Simulation summary

* Ge1 Mo1 Si1 [P3_212, #153], at 3 GPa: HSE06 change in volume -1.378 %
* InSbS3 [Cmc21], +1.2% uniaxial strain along [010]: PBE0 calculated band gap 1.77 eV
* In1 Pd1 Pt1 Sc1 [F-43m, #216], -2.4% biaxial strain in the (111) plane: WC calculated band gap 0.00 eV
* Bi2 Cd1 O6 Pb1 [R3, #146]: r2SCAN hole mass (harmonic mean over directions) 2.818 m_e
* FeSb2 [I4/mcm], on the lattice of FeBi2: LDA density of states within about 0.2 eV of the Fermi level 0.879 states/eV per atom, spin polarisation near the Fermi level -55.51 %, largest spin moment on one atom 2.705 μB
* Lu2 O6 Ti1 Zn1 [R-3, #148]: HSE06 lowest optical phonon at the zone centre (negative if imaginary) 111.8 cm⁻¹
* CsInS2 [I-4m2]: r2SCAN (remark: doubtful) hole mass (harmonic mean over directions) 1.388 m_e
* Cd2 F1 N1 [I4_1/amd, #141]: LDA density of states within about 0.2 eV of the Fermi level 0.105 states/eV per atom
* Ga1 O1 Y3 [Pm-3m, #221]: BEEF-vdW formation energy -1.43 eV per atom
* Br1 F2 K1 [C2/m, #12]: AFQMC cohesive energy 2.815 eV/atom
* Ti3N4 [I-43d], on the lattice of Zr3N4: DD-RSH-CAM calculated band gap 1.23 eV; vs experiment: unstrained Ti3N4 (phase not stated): optical gap 0.93 eV
* Ba1 Ca2 O5 Sr2 [C2/m, #12]: r2SCAN0 calculated band gap 5.49 eV
* Pt2 Rh1 Sc1 [P4/mmm, #123], +1% uniaxial strain along [100]: HSE06 calculated band gap 0.00 eV
* VPd [Pmma], +1.5% uniaxial strain along [100]: r2SCAN density of states within about 0.2 eV of the Fermi level 1.219 states/eV per atom, mean Fermi velocity 2.867 10⁵ m/s, energy relative to the unstrained cell 2.630 meV/atom, uniaxial stress, positive in tension 3.747 GPa
* O1 Sb2 Sr4 [I4mm, #107], -1.2% biaxial strain in the (001) plane: PBEsol (remark: doubtful) static dielectric constant 20.3
* SrBePH [P3m1]: r2SCAN electron effective mass 0.59 electron masses